optB88-vdW gives C6H11AuCl2S3 (space group P2_12_12_1, no. 19) (uniaxial strain ε = +2% along [001]) a hole mass (harmonic mean over directions) of 5.247 m_e, an energy relative to the unstrained cell of 0.270 meV/atom and a uniaxial stress, positive in tension of 0.357 GPa.
r2SCAN predicts that Pt1 Rh5 Ta1 Ti1 (space group Pmm2, no. 25) has a bulk modulus of 271 GPa.
SOGGA predicts that Al5 As4 In2 Sb3 (space group R3m, no. 160) has a volume of 27 Å³ per atom.
HSE12 predicts that Co5 Ir1 (space group P-62m, no. 189) has a magnetic moment of 2.0 μB per atom.
PET-OMat-S (machine-learned potential) predicts that Hg1 In4 Sb4 Se1 (space group R3m, no. 160) has an elastic constant C44 of 14.09 GPa, a Poisson's ratio (Hill average) of 0.321, a longitudinal speed of sound in a polycrystal of 3.259 km/s, a transverse speed of sound in a polycrystal of 1.673 km/s and an elastic Debye temperature of 169.6 K.
r2SCAN predicts that As1 Ir1 Te1 (space group Pmn2_1, no. 31) has a lattice constant a of 3.941 Å, a lattice constant b of 5.066 Å, a lattice constant c of 6.211 Å, a density of 10.57 g/cm³ and a mean distance to the nearest neighbour of 2.532 Å. In experiments on As1 Ir1 Te1 (pyrite-type derivative), the density is 11.19 g/cm³ (298 K, X-ray density).
r2SCAN+rVV10 predicts that C2 Hf1 Si1 (space group Pmm2, no. 25) (remark: doubtful) has a mean Fermi velocity of 6.126 10⁵ m/s.
PBEsol+DMFT predicts that La3FeInS7 (space group P63) (remark: not the ground state) has a largest lasting moment of a d shell in the paramagnet of 3.732 μB and a largest instantaneous moment of a d shell of 3.780 μB.
r2SCAN predicts that Ag2 Co3 Mo3 (space group Pmm2, no. 25) (remark: doubtful; without LO-TO splitting) has a highest zone-center phonon of 247 cm⁻¹.
SG4 predicts that Cu3 In2 (space group P-3m1, no. 164) (lattice fixed to that of Ni3In2) has a density of states within about 0.2 eV of the Fermi level of 0.230 states/eV per atom.
r2SCAN-L predicts that Ag1 Ir4 Ni3 (space group P-4m2, no. 115) (lattice fixed to that of Co4Ni3Ag) has a computed band gap of 0.0 eV.
EAM (force field) predicts that Co2 Ni3 Pd4 (space group C2/m, no. 12) has a volume of 13 Å³ per atom.
TASK predicts that Hg3Sn3S2Te4 (space group P4mm) (on the lattice of Pb3Sn3S2Te4) has a density of states within about 0.4 eV of the Fermi level of 0.308 states/eV per atom.
rVV10 gives C22H18N4O6S2 (space group P2_1/c, no. 14) (uniaxial strain ε = +1% along [100]) (remark: doubtful) an electron effective mass of 5.43 electron masses.
r2SCAN gives Ge4 Pd1 Sc5 (space group P4/mmm, no. 123) a volume of 19 Å³ per atom.
HSE06 predicts that ordered In0.875Al0.125P (space group Amm2, no. 38) has a computed band gap of 1.7 eV.